At the ωB97M-V//ωB97X-D3(BJ) level, gaseous CF3Br (name: bromotrifluoromethane) shows a weight of Br-centered 4p orbitals in the vertical-ionization hole orbital of 95 %, a weight of F-centered 2p orbitals in the vertical-ionization hole orbital of 4 % and an RMS radius of the orbital vacated by vertical ionization of 1.3 Å.

At the ωB97M-V//ωB97X-D3(BJ) level, gaseous GeClBr2 (name: dibromochlorogermyl radical) shows a weight of Br-centered 4p orbitals in the vertical-ionization hole orbital of 37 %, a weight of Ge-centered 4p orbitals in the vertical-ionization hole orbital of 24 %, a weight of Ge-centered 4s orbitals in the vertical-ionization hole orbital of 22 %, a weight of Cl-centered 3p orbitals in the vertical-ionization hole orbital of 14 % and an RMS radius of the orbital vacated by vertical ionization of 2.1 Å.

At the ωB97M-V//ωB97X-D3(BJ) level, gaseous BBr3(PMe3) (name: tribromo(trimethylphosphine)boron) shows a weight of Br-centered 4p orbitals in the vertical-ionization hole orbital of 100 % and an RMS radius of the orbital vacated by vertical ionization of 2.3 Å.

According to ωB97M-V//ωB97X-D3(BJ), gaseous NFBr2 (name: dibromofluoroamine) has a weight of Br-centered 4p orbitals in the vertical-ionization hole orbital of 53 %, a weight of N-centered 2p orbitals in the vertical-ionization hole orbital of 31 %, a weight of F-centered 2p orbitals in the vertical-ionization hole orbital of 8 %, a weight of N-centered 2s orbitals in the vertical-ionization hole orbital of 7 % and an RMS radius of the orbital vacated by vertical ionization of 1.8 Å.

According to ωB97M-V//ωB97X-D3(BJ), gaseous AlClBr2 (name: dibromochloroaluminium) has a weight of Br-centered 4p orbitals in the vertical-ionization hole orbital of 93 %, a weight of Cl-centered 3p orbitals in the vertical-ionization hole orbital of 7 % and an RMS radius of the orbital vacated by vertical ionization of 2.3 Å.

According to ωB97M-V//ωB97X-D3(BJ), gaseous ScBr3 (name: scandium tribromide) has a weight of Br-centered 4p orbitals in the vertical-ionization hole orbital of 100 % and an RMS radius of the orbital vacated by vertical ionization of 2.7 Å.

At the ωB97M-V//ωB97X-D3(BJ) level, gaseous AlF2Br (name: bromodifluoroaluminium) shows a weight of Br-centered 4p orbitals in the vertical-ionization hole orbital of 94 % and an RMS radius of the orbital vacated by vertical ionization of 1.3 Å.

According to ωB97M-V//ωB97X-D3(BJ), gaseous GeClBr3 (name: tribromochlorogermane) has a weight of Br-centered 4p orbitals in the vertical-ionization hole orbital of 100 % and an RMS radius of the orbital vacated by vertical ionization of 2.4 Å.

According to ωB97M-V//ωB97X-D3(BJ), gaseous AlBr3(NHMe2) (name: tribromo(dimethylamine)aluminium) has a weight of Br-centered 4p orbitals in the vertical-ionization hole orbital of 100 % and an RMS radius of the orbital vacated by vertical ionization of 2.5 Å.

According to ωB97M-V//ωB97X-D3(BJ), gaseous SiHClBr2 (name: dibromochlorosilane) has a weight of Br-centered 4p orbitals in the vertical-ionization hole orbital of 94 %, a weight of Cl-centered 3p orbitals in the vertical-ionization hole orbital of 5 % and an RMS radius of the orbital vacated by vertical ionization of 2.2 Å.

At the ωB97M-V//ωB97X-D3(BJ) level, gaseous CH2FBr (name: bromofluoromethane) shows a weight of Br-centered 4p orbitals in the vertical-ionization hole orbital of 92 %, a weight of H-centered 1s orbitals in the vertical-ionization hole orbital of 5 % and an RMS radius of the orbital vacated by vertical ionization of 1.4 Å.

At the ωB97M-V//ωB97X-D3(BJ) level, gaseous AlBr3(thf) (name: tribromo(tetrahydrofuran)aluminium) shows a weight of Br-centered 4p orbitals in the vertical-ionization hole orbital of 100 % and an RMS radius of the orbital vacated by vertical ionization of 2.5 Å.